First-principles data

Task: estimate the LDA result for AlAs3BGa (Imm2) (remark: doubtful: it includes the strain energy of another functional's geometry).
Answer: formation energy from the elements -0.09 eV atom⁻¹

Task: estimate the HSE06 result for the (100) facet of BiCaLi (Pnma) (11.5 Å film) (remark: doubtful: the cell's symmetry or starting geometry may have kept it from a lower structure).
Answer: EA 2.80 eV

Task: estimate the AM05 result for Al3Au2In (P-4m2).
Answer: N(E) within ~0.4 eV of EF 0.282 states/eV per atom

Task: estimate the r²SCAN result for Zr6AlAs2 (P-62m).
Answer: formation energy from the elements -0.84 eV atom⁻¹

Task: estimate the sX-LDA result for InSb2Se (P-1).
Answer: calculated bandgap energy 0.94 eV

Q: What does mBJ give for BGaP2 (P-4m2)?
A: The calculated largest gap near EF is 1.306 eV and the calculated occupied-unoccupied gap is 1.306 eV.

Task: estimate the GGA-PBEsol result for a neutral C vacancy in CMgScY2 (P4/mmm) (30-atom cell, from the pure elements).
Answer: E_form 1.03 eV

Q: What does HSE06 give for MnNb2Pd (P4/mmm)?
A: The N(E) within ~0.4 eV of EF is 0.440 states/eV per atom.